Within HSE06, ZrO2 in the polar orthorhombic Pca2_1 structure with Nb replacing 12.5% of the cations and 3.12% of the cation sites left empty for charge compensation (cell and ions relaxed to zero stress, single Zr27Nb4O64 SQS cell, single-domain state, 1 along the long axis, 3 along P measured from the fluorite phase) (remark: not checked against measurements) is found to have an elastic constant C11 of 229 GPa, an elastic constant C22 of 345 GPa, an elastic constant C33 of 346 GPa, an elastic constant C23 of 102 GPa, an elastic constant C13 of 49 GPa and an elastic constant C12 of 75 GPa.
The recoil ejection of N from the surface of uncovered AlN(10-10) substrate (primary knock-on atom N, 0.84 Å deeper than the outermost atom, 4 N–Al bonds to the slab, directed along the normal toward vacuum, 0.93 nm² cell, 0 K) was studied in RPBE on r2SCAN geometries (remark: not checked against measurements), where its frozen-atom removal energy (to take neutral N far away with every atom frozen) equals 9.38 eV.